Calculated properties

monoclinic ZrO2, Ga–La complex (GaZr–LaZr), charge -1, spin 1/2, about C1 symmetry, nucleus: Zr with 7 O at 2.07 to 2.22 Å, 2.18 Å from the atom with the most spin by hybrid DFT (HSE06) (remark: this charge is never the stable one; the isotropic part is numerically unsure by about 3 MHz; the isotropic part lacks core polarization) -> principal ⁹¹Zr hyperfine value (smallest in size) 5.55 MHz, principal ⁹¹Zr hyperfine value (middle in size) 5.90 MHz, principal ⁹¹Zr hyperfine value (largest in size) 6.61 MHz
Hf1 O4 Zr1 in Pc, no. 7, Al–Ta complex (AlHf–TaHf), polar orthorhombic phase, Hf and Zr in alternate (001) planes, charge -1, spin 1/2, about C1 symmetry, nucleus: Zr with 7 O at 2.02 to 2.31 Å, 3.43 Å from the atom with the most spin by hybrid DFT (HSE06) (remark: hardly checked against measurements for such a metal; the isotropic part is numerically unsure by about 3 MHz; the isotropic part lacks core polarization) -> principal ⁹¹Zr hyperfine value (smallest in size) -6.36 MHz, principal ⁹¹Zr hyperfine value (middle in size) -6.73 MHz, principal ⁹¹Zr hyperfine value (largest in size) -8.01 MHz